Simulation summary

| compound | case | method | imaginary-mode wavenumber (magnitude) [1/cm] | overall charge on the first reactant's atoms by Hirshfeld (stockholder) partitioning [e] |
|---|---|---|---|---|
| the transition state of the gas-phase protolysis BCl3 + CH3CH2OH → BCl2OCH2CH3 + HCl | singlet path | ωB97X-D3(BJ) | 1044 | -0.21 |